Calculated properties

With PET-OMat-S (machine-learned potential), we obtain for Sn3HgMg4S6Te2 (I4mm) (remark: doubtful: the cell and its end members may not have kept one structure) an alloy formation enthalpy from the P4mm parent compounds Hg2Mg2S3Te and Sn2Mg2S3Te of -3.639 meV/atom.